DFT results

FeAl (P21/m) | DFT (r2SCAN) | energy of the lowest non-ferromagnetic order relative to the ferromagnetic state: -19.2 meV per magnetic atom